Computed values

1. InAl3As4 [P-43m], interstitial Cu, an ordered alloy: DD-RSH-CAM r_min(Cu–As), charge state q = +1 2.47 angstrom, r_min(Cu–Al), charge state q = 0 2.49 angstrom